formula & symmetry & system & functional & remark & result \\
\hline
β-Ga2O3 & C2/m & Sr on Ga's site, on the Ga site with 6 O neighbours at a mean 2.00 Å, net spin 1 μB at charge +2 and 2 μB at charge +1 & r2SCAN & the same atoms are lower as another defect; the spin is unsure; may be a broken-symmetry spin state; one charge would lose its carrier to a band; such values missed their lab check & effective harmonic phonon energy of the q = +2 potential energy curve in the +2/+1 configuration coordinate diagram 28 meV; E(q = +1, R$_{eq}$ of q = +2) − E(q = +1, R$_{eq}$ of q = +1) 0.72 eV; S (q = +1, from the q = +2 geometry) 15; effective harmonic phonon energy of the q = +1 potential energy curve in the +2/+1 configuration coordinate diagram 38 meV; emission bandwidth at 0 K for electron capture by a center of charge +2 0.41 eV \\
InSb (F-43m) with C on 3.12% of the In sites (4.5×10²⁰ cm⁻³) & - & periodic array of neutral dopants, at the undoped r2SCAN+rVV10 lattice, site symmetry -43m & r2SCAN & not checked against measurements & mean C nearest-neighbour bond length 2.349 Å; C off-center displacement 0.00 Å; average first-nearest-neighbor (1NN) distance at the host site prior to substitution 2.824 Å \\
alpha-quartz silicon dioxide & - & H–P defect pair (H$_\text{i}$–P$_\text{Si}$), spin state with total moment 1 μB for defect charge +1 and 0 μB for defect charge 0, metastable form of the defect at charge +1 & HSE06 & one charge is never the lowest (negative U); one vibration describes it poorly; such values missed their lab check & S (q = +1, from the q = 0 geometry) 63; effective harmonic phonon energy of the q = +1 potential energy curve in the +1/0 configuration coordinate diagram 38 meV; S (q = 0, from the q = +1 geometry) 43; effective harmonic phonon energy of the q = 0 potential energy curve in the +1/0 configuration coordinate diagram 88 meV; emission bandwidth at 0 K for electron capture by a center of charge +1 0.57 eV \\
single W adatom on the Cu(111) surface alloy with 25 at.% Mn in the outermost layer & - & - & RPBE & not checked against measurements; functionals disagree on its spin; the added element's arrangement is assumed & ΔE$_{hop}$, easy direction 0.799 eV; exchange diffusion barrier with a surface atom 1.099 eV \\
hexagonal gallium(III) nitride & - & Fe–Al defect pair (Fe$_\text{Ga}$–Al$_\text{Ga}$), charge 0, spin 5/2, about C1 symmetry, nucleus: Ga with 4 N at 1.95 Å, 3.2 Å from the atom with the most spin & r²SCAN on HSE06 geometries & the isotropic part lacks core polarization; in a test radical the isotropic part was over 25% off the all-electron value & isotropic hyperfine parameter a(⁶⁹Ga) 7.49 MHz; b(⁶⁹Ga) (axial hf term, A∥ = a + 2b) 1.01 MHz \\
decomposition of adsorbed CH3CH(CH3)NC(C)NCH(CH3)CH3 to adsorbed CH3CH(CH3)NCC and adsorbed CH3CH(CH3)N on Co/Si-terminated CoSi2(110) & - & - & rev-vdW-DF2 & not checked against measurements & energy of reaction with all species adsorbed separately 0.10 eV \\
amorphous InGaO_x (In/Ga = 1/1) & - & Ga atom (bonded to 5 O; 3.27 Å from the defect) at an O vacancy holding two H (charge 0; as two H on metals; the missing O was bonded to 2 In and 2 Ga; nearest metals Ga at 2.2 Å, Ga at 2.2 Å, In at 2.3 Å, In at 2.8 Å and In at 3.4 Å) & LAK on r²SCAN geometries & such values missed their lab check; a learned potential made the glass & NQCC C_Q for Ga-71 7.7 MHz \\
fifth transition state in the aqueous cleavage of the Si-N bond of Si(OSiH3)2(NH2)-NHSiH3 (a cluster model of silicon oxynitride) by F⁻ with NH4⁺ & - & 3 further explicit waters, etchant at 1 mol/L, its parts already together, associative path; at this point: H transfer & ωB97M-V/SMD//B3LYP-D4 & - & Wiberg bond order between the central Si and the leaving N 0.53; IAO-derived charge of the silicon center 1.80 e; leaving-nitrogen IAO charge -1.06 e \\